Calculated properties

According to r²SCAN, orthorhombic In3Y2Ge (No. 25) has a principal EFG component V_zz at the Ge site of -9.82 ×10²¹ V/m², a quadrupole asymmetry parameter for germanium of 0.48, a magnitude of the Ge quadrupole coupling constant of 46.6 MHz and a highest Ge NQR frequency of 7.61 MHz. According to r²SCAN, tetragonal Ga2Hf2Sc (No. 127) has a Sc 3d contribution to N(E_F) in states per eV per Sc atom of 1.17, a Hf 5d contribution to N(E_F) in states per eV per Hf atom of 0.90, a Ga 4s contribution to N(E_F) in states per eV per Ga atom of 0.007 and a Ga 4p contribution to N(E_F) in states per eV per Ga atom of 0.14. According to HSE06, orthorhombic CuLi4NBr2 (No. 71) has a calculated band gap of 2.43 eV. According to r²SCAN, rhombohedral RhYCa3O6 (No. 167) has a m_h* (ab plane) of 3.8 m₀ and a m_h* along c of 4.7 m₀. At the r2SCAN+rVV10 level, rhombohedral LaIClF (No. 160) shows a m_h* (ab plane) of 1.0 m₀ and a m_h* along c of 22 m₀. According to r2SCAN+U, monoclinic FeWP2O8 (No. 11) has an elastic constant C46 of 4.3 GPa. According to r²SCAN, orthorhombic Co2LaSiC (No. 63) has an electronic density of states at the Fermi level N(E_F) of 0.34 per eV per atom. According to r2SCAN+rVV10, triclinic CeTlGeS4 (No. 2) has an energy offset ΔE to the next same-spin valence band of 0.01 eV and a ΔE to VB top of opposite spin of 1.36 eV. At the r²SCAN level, tetragonal AlBaGeF (No. 129) shows a real relative permittivity (n² − k²) at 633 nm of 12 and an ε″(633 nm) of 1.9. At the r²SCAN level, monoclinic Np3MgK2O12 (No. 12) shows a nearest-neighbour Np–O distance of 1.85 Å, a nearest-neighbour Mg–O distance of 2.04 Å and a nearest-neighbour K–O distance of 2.83 Å. According to r²SCAN, rhombohedral Sn2Ag2Sr2Ba (No. 166) has a resistivity–mean free path product along the worst axis of 223 ×10⁻¹⁶ Ω m². According to r²SCAN, orthorhombic Au2NiBa6 (No. 58) has a Fermi-level DOS including spin-orbit effects of 0.64 per eV per atom. At the r2SCAN+rVV10 level, orthorhombic CdPmCsTe3 (No. 63) shows an energy spacing of the two uppermost valence bands of 0.06 eV. According to r2SCAN+U, rhombohedral VNaK2F6 (No. 166) has a depth of the opposite-spin VBM below the overall VBM of 3.53 eV and an opposite-spin conduction band edge above the CBM of 1.24 eV. According to r2SCAN+rVV10, trigonal TiCr4Te8 (No. 164) has a Te 5p electron count per atom (filled states) of 4.4 and an occupied Te 5p band center relative to the Fermi level of -3.03 eV. According to r2SCAN+rVV10, monoclinic RhBa2As (No. 11) has a bulk elastic modulus of 43 GPa.